When Ti2MoPd3Ge3 (Amm2) is calculated with PET-OMAD-S (machine-learned potential), the ΔH_f is -0.58 eV per atom.

When CuBaBSe₃ (C2/m, No. 12) (under an applied pressure of 4 GPa) is calculated with HSE06, the calculated electronic band gap is 1.46 eV.

When Lu₆P₃TeSe₂ (C2/m, No. 12) is calculated with PBEsol, the lowest zone-center optical phonon frequency (negative if imaginary) is 71.49 1/cm.

When Be₄CsP₃ (P4/mmm, No. 123) is calculated with HSE06, the calculated electronic band gap is 1.48 eV.